Calculated properties

According to r2SCAN+D3(BJ), Cl substituting for Se in TaMo3S7Se (P3m1) (1 in 4) has a density of states within about 0.4 eV of the Fermi energy of 0.288 states/eV per atom.
According to rev-vdW-DF2, tetragonal In3Pd12W (No. 123) has a density of states within about 0.4 eV of the Fermi energy of 0.526 states/eV per atom.
According to GAM, the As_Ge defect (site 2 of 3) in orthorhombic W2Nb2Ge3Si5 (No. 25) (1 in 6) has a density of states within about 0.4 eV of the Fermi energy of 0.265 states/eV per atom.
According to DFT (r2SCAN), orthorhombic Zn4CoZr (No. 51) has a cell length a of 6.781 Å, a b-axis lattice constant of 4.047 Å and a lattice constant c of 6.477 Å.
At the hybrid DFT (HSE06) level, the neutral As_Cu defect in tetragonal In3CuAs2Se2 (No. 115) (32-atom cell) shows a computed largest gap near EF of 0.407 eV and a computed energy gap between occupied and unoccupied states of 0.000 eV.
According to MACE-MPA-0 (machine-learned potential), TiMnRuSn (F-43m) has a lowest zone-center optical phonon frequency (negative if imaginary) of 200.0 cm^-1.
According to hybrid DFT (HSE06), the (11-20) rhombohedral ZnAuMgBa surface (No. 160) (7.0 Å film) has a computed bandgap of 0.00 eV.
According to hybrid DFT (HSE06), a sheet of CuC4N2H4Cl2 has an EA of 3.81 eV.
According to r2SCAN+rVV10, orthorhombic PdNi7Zr4Sb4 (No. 36) (far pair) has a density of states within about 0.4 eV of the Fermi energy of 0.575 states/eV per atom.
At the r2SCAN+D3(BJ) level, WMoS4 (Cmm2) shows a cell length a of 3.176 Å, a b-axis lattice constant of 12.54 Å, a lattice constant c of 5.482 Å, a theoretical density of 6.205 g/cm³, a mean nearest-neighbour distance of 2.399 Å and a mean spacing of neighbouring layers of 6.272 Å.
According to hybrid DFT (HSE06), a (001) film of MgRhZn (about 14 Å thick (on the ordered crystal's own axes)) has a density of states within about 0.2 eV of the Fermi energy of 0.337 states/eV per atom.
According to r2SCAN+rVV10, the S_O defect in antifluorite CoLi6O4 (1 in 16) has a M_tot per cell of 12 μB and a highest spin moment of any atom of 2.482 μB.
At the DFT (PBEsol) level, the Sn_In defect (next to 1 As and 3 Sb) in trigonal AlInAsSb (No. 156) (1 in 8) (remark: doubtful) shows a substitution energy E_sub of 0.58 eV.
According to HSE06+D3(BJ), a 2D sheet of monoclinic Ga2InTeSe2 (No. 8) (1 layer) (remark: doubtful: it includes the strain energy of another functional's geometry) has a formation enthalpy of -0.43 eV/atom.
According to hybrid DFT (HSE06), the (10-10) trigonal Ni3Pt2Co surface (No. 164) (4.6 Å film) (remark: doubtful: the run may have ended in a false, metastable or unconverged electronic or spin state) has a magnetic moment per atom of 0.96 μB/atom.
According to optB88-vdW, a neutral C interstitial in Hf4C3O (Cmmm) (32-atom cell) has a density of states within about 0.4 eV of the Fermi energy of 0.216 states/eV per atom.
At the DFT (r2SCAN) level, a neutral Te vacancy in NpSbTe (P4/nmm) (24-atom cell) (remark: doubtful: the run may have ended in a false, metastable or unconverged electronic or spin state) shows a density of states within about 0.4 eV of the Fermi energy of 0.479 states/eV per atom, a spin polarization around the Fermi energy of 56.70 %, a M_tot per cell of 31.62 μB and a highest spin moment of any atom of 3.915 μB.
According to PBE0+SOC, monoclinic Zn2BeTe2Se (No. 8) has a mean atomic volume of 24.8 Å³/atom.
According to MACE-MPA-0 (machine-learned potential), orthorhombic Co2FeSi2 (No. 51) has a mean atomic volume of 11.8 Å³/atom.
At the DFT (r2SCAN) level, the (0 1 0) monoclinic BiScS2 surface (No. 15) (3.6 Å film) shows a work function of 5.09 eV.
At the HSEsol level, tetragonal Nb5Te4 (No. 87) shows a density of states within about 0.2 eV of the Fermi energy of 0.442 states/eV per atom.
At the DFT (r2SCAN) level, the neutral Mg_i defect in tetragonal ordered MgIn4.5Ga0.5 (No. 123) (24-atom cell) shows a density of states within about 0.4 eV of the Fermi energy of 0.361 states/eV per atom.
At the rVV10 level, a 2D sheet of monoclinic Zr2Hf3S2Se8 (No. 8) (2 layers) (remark: doubtful) shows an electron band mass of 0.38 m₀.
According to hybrid DFT (HSE06), the (0 1 0) monoclinic HfBi2FeO6 surface (No. 14) (12.0 Å film) has an E_vac − E_VBM of 5.41 eV.
According to hybrid DFT (HSE06), the Ge_O defect (site 3 of 4) in orthorhombic VNbO5 (No. 62) (1 in 20) (remark: doubtful: differences from other cells or methods may come from unequal k-meshes, smearings or other settings) has a highest spin moment of any atom of 1.514 μB.
At the rVV10 level, the neutral F_i defect in monoclinic ordered Zr0.75Ti0.25Te2 (No. 12) (24-atom cell, from the pure elements) shows a defect formation enthalpy ΔHf of -2.18 eV.
At the DFT (PBEsol) level, the (100) surface of In2AlSb3 (Pmmn) (5.0 Å film) shows a computed bandgap of 0.00 eV.
According to optB88-vdW, the (110) surface of BaAsF (Cmcm) (8.5 Å film) (remark: doubtful: it includes the strain energy of another functional's geometry) has a specific surface energy of 0.75 J/m².
At the SevenNet-0 (machine-learned potential) level, the (0 1 0) orthorhombic ZnMg2O3 surface (No. 40) (7.9 Å film) shows a specific surface energy of 0.77 J/m².
At the hybrid DFT (HSE06) level, the (0 1 0) orthorhombic BiIn2Au3 surface (No. 63) (3.8 Å film) (remark: doubtful: it includes the strain energy of another functional's geometry) shows a specific surface energy of 0.54 J/m².
According to RS-DDH, Co substituting for Li in LiScHf2O6 (R3) (1 in 4) has a computed energy gap between occupied and unoccupied states of 3.265 eV, a M_tot per cell of 2 μB and a highest spin moment of any atom of 1.981 μB.
At the MACE-MPA-0 (machine-learned potential) level, the Br_S defect in tetragonal PdS (1 in 16) shows a substitution energy E_sub of 0.46 eV.